Simulation summary

Task: estimate the r2SCAN ΔSCF result for an O atom (of a hydroxyl; neighbours Ga at 1.91 Å (which has 4 O), Zn at 2.01 Å (4 O), In at 2.41 Å (6 O); H at 0.996 Å; 1.0 Å from the defect) at interstitial H (charge +1; as a hydroxyl; nearest metals Zn at 2.4 Å, Ga at 2.5 Å, Ga at 2.5 Å, In at 2.6 Å and In at 3.0 Å) in low-density amorphous InGaZnO4 (5.53 g/cm³) (remark: a learned potential made the glass; without the cell's charged background, about 0.2 eV higher per unit of positive charge).
Answer: O 1s chemical shift in binding energy, referenced to the average of all O sites in the defect-free film 1.85 eV

Task: estimate the RPBE ΔSCF on r2SCAN+rVV10 geometries result for an O atom (in OH; bonded to H, and to Si of the surface; accepting an H bond from O) of reacted H2O2 (split into OH (on Si) and OH (on Co and Si)) on bare CoSi2(111), ending in a Si-Co-Si trilayer (coverage 0.91 per nm²) (remark: not checked against measurements; other products may be lower).
Answer: ΔBE(O 1s) vs. O bonded to H and O in H2O2(g), adsorbate-free work function added -4.21 eV

Q: What does PBEsol ΔSCF on r2SCAN geometries give for Cl on O's site next to a vacancy of O in Cu2O (space group Pn-3m) (charge +1, atom: O with 4 Cu at 1.83 to 1.85 Å, 3.6 Å from the defect) (remark: such values missed their lab check)?
A: The O 1s core-electron binding energy shift (ΔCEBE) relative to the pristine lattice is 0.51 eV.

Q: What does HSE06 ΔSCF on r2SCAN geometries give for O on the S site paired with a vacant S site in 2H-molybdenum disulphide (space group P63/mmc) (2H polytype, at the measured lattice, charge 0, atom: O with 3 Mo at 2.04 Å, part of the defect) (remark: such values missed their lab check)?
A: The O 1s core-level shift with respect to O_S in the 0 charge state is 0.06 eV.